{"compound": "AgGaAl5", "space_group": "P4/mmm", "method": "hybrid DFT (HSE06)", "cell volume per atom [Å3/atom]": 18}
{"compound": "HfTiNb6", "space_group": "Cmmm", "method": "DFT (LDA)", "DOS near EF (about ±0.2 eV) [states/eV per atom]": 1.634}